DFT results

Q: What does DFT (r2SCAN) give for interstitial hydrogen diffusion in vanadium nitride in No. 187 (remark: not checked against measurements)?
A: The classical energy barrier to three-dimensional migration (no ZPE) is 1.81 eV and the ZPE-corrected migration barrier for 3D diffusion is 1.83 eV.

Q: What does r2SCAN+rVV10 on rescaled r2SCAN geometries give for N migration by the interstitial mechanism in NiAl in Pm-3m (remark: not checked against measurements)?
A: The classical energy barrier to three-dimensional migration (no ZPE) is 0.50 eV and the migration energy E_m for three-dimensional diffusion including r2SCAN ZPE is 0.48 eV.